Computed values

| Formula | Symmetry | Theory | Remark | net spin moment [μ_B/atom] |
|---|---|---|---|---|
| Pa₃NbS₄ | R-3m | DFT-r2SCAN | the magnetic order is undecided | 0.2 |
| Li2MoO4 | Cmcm | DFT-PBE | - | 0.0 |
| FeBeSi | P4/nmm | DFT-r2SCAN | - | 0.0 |
| NaCoFeO₄ | Pc | r2SCAN+U | - | 0.0 |